Calculated properties

According to r2SCAN+rVV10, Cs3SeS4 (space group P-1) has a weighted surface energy of the Wulff shape of 0.19 J/m2, an area fraction of the dominant facet family in the Wulff shape of 30 %, a flatness of the Wulff construction of 1.14, an elongation of the Wulff polyhedron of 1.15, a sphericity of the equilibrium crystal shape of 0.87 and an energy of formation of a 5 nm nanocrystal of -0.868 eV atom⁻¹. At the r2SCAN level, CsAlSe<sub>2</sub> (space group C2/c) shows a cell volume per atom of 32.2 Å3/atom. According to r2SCAN, the V<sub>Ni</sub> (q = 0) defect in Sc<sub>4</sub>NiPd<sub>3</sub> (space group Im-3m) has a ΔM<sub>tot</sub> per vacancy of 0.00 μB. According to r2SCAN, LiHgAl<sub>3</sub>Si<sub>3</sub>O<sub>12</sub> (space group P-3) has a ρ of 3.73 g cm⁻³, an energy above the lowest-energy combination of other phases of 60 meV atom⁻¹ and a cohesion energy of 5.83 eV atom⁻¹. At the r2SCAN+rVV10 level, Na<sub>2</sub>SnSe<sub>3</sub> (space group Cmc2<sub>1</sub>) shows a magnetic moment of 0.00 μ_B/atom. At the r2SCAN level, the (10-10) surface of WMoO6 (space group P3m1) (remark: may be polar) shows a surface energy γ of 1.97 J/m2. At the r2SCAN level, Rb<sub>3</sub>HoO<sub>3</sub> (space group C2/m) shows a cell volume per atom of 23.7 Å3/atom. At the r2SCAN+rVV10 level, GaAlO<sub>3</sub> (space group Pna2<sub>1</sub>) shows a splitting between the lowest and next conduction bands at the conduction band minimum of 2.38 eV, a minimum splitting between the top two valence bands near the VBM of 0.00 eV, a smallest principal effective mass of holes of 7.61 m_e, a highest hole effective mass in any crystal direction of 23.97 m_e, a magnitude of the exchange splitting of the valence band edge of 0.00 eV and a splitting between the top two valence bands at the VBM of 0.02 eV. At the r2SCAN level, BaCa<sub>2</sub>H<sub>5</sub>F (space group P4/nmm) shows a formation energy of -1.22 eV atom⁻¹. At the r2SCAN+rVV10 level, Gd<sub>3</sub>Sc<sub>2</sub>Al<sub>3</sub>O<sub>12</sub> garnet shows a shear modulus of 91 GPa and a Young's modulus of 232 GPa. According to r2SCAN, AgBO2 (space group Cc) (remark: no self-trapped carrier was found) has a self-trapped hole (STH) binding energy of 0.00 eV. At the r2SCAN+rVV10 level, wurtzite zinc telluride shows a flatness of the Wulff construction of 1 and a weighted surface energy of the Wulff shape of 0.47 J/m2. When ZnTe (F-43m) is measured, the surface energy is 0.56 J/m² ((110) face, fracture energy, fracture experiments). At the r2SCAN level, Hf<sub>2</sub>GaAl (space group P2<sub>1</sub>/c) shows a bulk modulus K of 126 GPa. According to r2SCAN, the (02-21) facet of Li<sub>2</sub>HfNb<sub>6</sub>O<sub>11</sub> (space group P-3m1) (remark: may be polar) has a surface energy γ of 1.52 J/m2. At the r2SCAN+U level, the (01-12) facet of Ba<sub>3</sub>Mo<sub>2</sub>O<sub>9</sub> (space group R-3c) (against: GaAs) shows an IE (semilocal DFT) of 6.15 eV and a semilocal EA of 2.97 eV. At the the study of adsorption in HSE06 (starting from r2SCAN+rVV10's structures) level, trigonal Li2ThI6(10-10) surface (space group P-31c, no. 163) (slab: large) shows a ΔE<sub>ads</sub>(CO) at the HSE06 level of -0.18 eV. According to r2SCAN, Hf<sub>2</sub>TiO<sub>6</sub> (space group P2<sub>1</sub>/c) has a cell volume per atom of 11.0 Å3/atom. According to HSE06, Cu<sub>2</sub>ZnSiSeS<sub>3</sub> (space group Cm) has a calculated band gap E<sub>g</sub> of 2.28 eV. At the r2SCAN level, Zr<sub>37</sub>N<sub>38</sub> (space group R-3) shows a ρ of 7.10 g cm⁻³, an energy above the lowest-energy combination of other phases of 9 meV atom⁻¹, a cohesion energy of 7.16 eV atom⁻¹ and a N(E<sub>F</sub>) of 0.27 per eV per atom. According to r2SCAN, orthorhombic CsTa2S4 (space group Pmmn, no. 59) has a ρ of 6.00 g cm⁻³, an energy above the lowest-energy combination of other phases of -32 meV atom⁻¹, a cohesion energy of 5.48 eV atom⁻¹ and a N(E<sub>F</sub>) of 0.32 per eV per atom. According to r2SCAN, the (001) surface of CsTa13GaBi4 (space group Pmmm) (remark: on (001), nearest to Bi and Ta) has a ΔE‡_diss from H<sub>2</sub>(g) (r²SCAN) of 1.91 eV and a r2SCAN transition-state energy for H<sub>2</sub> dissociation of 1.91 eV. According to r2SCAN, NaB<sub>5</sub>C (space group P4mm) has a formation energy of -0.18 eV atom⁻¹. According to r2SCAN+rVV10, RbNbSe<sub>2</sub> (space group P6<sub>3</sub>/mmc) (elements: metals) has a formation energy of the most stable exchange antisite pair of 7.14 eV. At the r2SCAN level, Zr<sub>2</sub>GeO<sub>6</sub> (space group C2/c) shows a ρ of 5.92 g cm⁻³, an energy above the lowest-energy combination of other phases of 32 meV atom⁻¹ and a cohesion energy of 6.67 eV atom⁻¹.